With Boltzmann equation in r2SCAN, we obtain for orthorhombic Mg₂GaPN₄ (Pmn2₁) a relative coherence contribution to the lattice thermal conductivity at room temperature (BTE, r2SCAN) of 0.49 %, a ratio of maximum to minimum directional lattice thermal conductivity at room temperature from the Boltzmann transport equation with the r2SCAN functional of 1.52, a minimum over directions of the lattice thermal conductivity κl at room temperature from r2SCAN Boltzmann transport of 33.07 W/mK, a r2SCAN BTE mode-averaged phonon linewidth normalized by frequency at room temperature of 0.56 % and an isotropic average of the lattice thermal conductivity tensor at room temperature (Boltzmann transport, r2SCAN meta-GGA) of 43.41 W/mK.

With r²SCAN, we obtain for orthorhombic GdRhTe (Pnma) a modulus of rigidity (G) of 27 GPa and a modulus of elasticity of 72 GPa.

Calculations on monoclinic NaCaMgFeSi₄O₁₂ (C2) with r2SCAN+U yield a highest longitudinal piezoelectric charge constant of 2.6 pC/N, a highest longitudinal piezoelectric stress constant of 0.39 C/m², a largest transverse piezoelectric stress coefficient e31,f of a film clamped in plane of 0.27 C/m², a piezoelectric d coefficient for hydrostatic loading of 1.8 pC/N, a lowest principal piezoelectric d coefficient (E ∥ polar axis) of -0.5 pC/N and a max. piezoelectric shear coefficient d_shear of 4.66 pC/N.

With r2SCAN+rVV10, we obtain for orthorhombic PbSnS₂ (Pmc2₁) an average volume per atom of 25.2 A^3/atom.